First-principles data

Formula	Space group	System	Functional	Remark	Result
orthorhombic ruthenium diboride	-	Sb at the Ru position, x_Sb = 25%	r2SCAN	-	electronic DOS in a window of about ±0.4 eV centered on the Fermi energy 0.311 states/eV per atom
orthorhombic Ge₂SeTe	No. 26	-	OFR2	doubtful: it includes the strain energy of another functional's geometry	ΔEf -0.09 eV/atom
Cd4HgS4Se	Cm	(010) surface, 8.3 Å film	r2SCAN+rVV10	-	VBM depth below vacuum 6.11 eV
orthorhombic Pb₂MgS₃	No. 71	(001) face, t_film = 12.2 Å	r2SCAN+rVV10	-	electron affinity χ 3.31 eV
monoclinic TiZnSiO₅	No. 9	Sb at the Si position, 1 of 4 replaced	HSE06	-	theoretical maximum bandgap in the neighbourhood of the Fermi energy 2.217 eV; theoretical E_gap (HOMO-LUMO) 1.579 eV; net spin magnetisation per cell 1 Bohr magnetons; maximum atom-resolved spin moment 0.153 Bohr magnetons
TaAu2Cu	P4/mmm	-	r2SCAN	-	a 2.933 Å; lattice parameter c 7.391 Å; calculated density 16.67 g/cm3; average nearest-neighbor distance ⟨dNN⟩ 2.735 Å; smallest interatomic separation 2.690 Å
trigonal Co₂Cu₂In₃Sb₃	No. 156	(11-20) face, t_film = 6.2 Å	LDA	-	workfunction 4.40 eV
Ca6AgGa5	Cmmm	(010) surface, 15.3 Å film	PBEsol	-	E_surf 0.78 J/m2
orthorhombic Ga₂PdHf	No. 62	-	PBEsol	without LO-TO splitting	highest-frequency Γ mode without LO–TO splitting 244 cm-1
hexagonal PtMnGe	No. 187	(11-20) face, t_film = 10.6 Å	PBEsol	-	total magnetic moment per atom 1.23 μ_B/atom
2H-stannic sulfide	-	sheet, 1-layer slab	PBEsol+D3	-	cleaving energy 0.42 J/m2
W4Ir5Zn	P4/mmm	-	MACE-MPA-0 (machine-learned potential)	-	K0 309 GPa
monoclinic Ga₃In₂P₂Sb₃	No. 8	Mg at the In position (next to 2 P and 2 Sb), 1 of 6 replaced	LDA	doubtful: it includes the strain energy of another functional's geometry	substitution energy E_sub -0.27 eV
beta-nickel diphosphate	-	(110) face, t_film = 14.9 Å	r2SCAN+rVV10	not the ground state	electron affinity χ 5.01 eV
tetragonal SnRaLiNaSe₄	No. 82	-	MS-PBEl	-	harmonic mean of the directional hole effective masses 1.281 m_e; excess enthalpy over a mechanical mixture of I-42m Li₂RaSnSe₄ and I-42m Na₂RaSnSe₄ -8.527 meV/atom
tetragonal beryllium dihydride	No. 122	neutral O interstitial, 48-atom supercell	HSE06	-	theoretical maximum bandgap in the neighbourhood of the Fermi energy 5.991 eV; theoretical E_gap (HOMO-LUMO) 5.991 eV
WSi2C3	Imm2	(010) surface, 19.1 Å film	HISS	-	electronic DOS in a window of about ±0.2 eV centered on the Fermi energy 0.181 states/eV per atom
Hf6PdIn2	P-62m	-	PBEsol	-	electronic DOS in a window of about ±0.4 eV centered on the Fermi energy 0.958 states/eV per atom
hexagonal SnAu₂Ba	No. 194	-	PBEsol	-	C33 62.56 GPa; C44 18.45 GPa; ν (Hill average) 0.331
trigonal NiPt₃Co₂	No. 164	-	r2SCAN+rVV10	-	theoretical band gap Eg 0.00 eV
tetragonal thallium gallium selenide	No. 140	(100) face, t_film = 11.9 Å	LDA	-	VBM depth below vacuum 5.95 eV
Y5Rh2Pd	Fmmm	neutral Rh-on-Y antisite (9-fold site), 32-atom cell	r2SCAN	-	mean outward relaxation of the nearest neighbours around the defect -0.169 Å; maximum host-atom displacement 0.856 Å
trigonal Mn₃Cr₂V₄	No. 164	(0001) face, t_film = 14.9 Å	PET-OMat-S (machine-learned potential)	-	E_surf 3.25 J/m2
monoclinic H₂MnAsO₅	No. 15	neutral O vacancy defect (next to 1 As and 1 Mn), 36-atom supercell	r2SCAN	not the ground state	theoretical maximum bandgap in the neighbourhood of the Fermi energy 0.870 eV; theoretical E_gap (HOMO-LUMO) 0.870 eV